Simulation summary

Compound & Case & Method & Remark & I$_{IR}$ per cell (E ⊥ surface) [km/mol] \\
\hline
α-cristobalite SiO2(101) with 4.9 single silanols per nm² & band of the symmetric C-H stretch of CH3 bonded to Hf (one mode per cell) at the reacting site after the step O-H* + Hf(MeCp)2Me(OMe) → O-Hf(MeCp)Me(OMe)* + MeCpH, 1.6 nm² cell & PBEsol & not checked against measurements; the product may have lower forms & 0.0 \\